DFT results

orthorhombic PtSi (Pnma), (001) surface, 11.9 Å film by PET-OMAD-S (machine-learned potential) -> surface energy 1.69 J/m2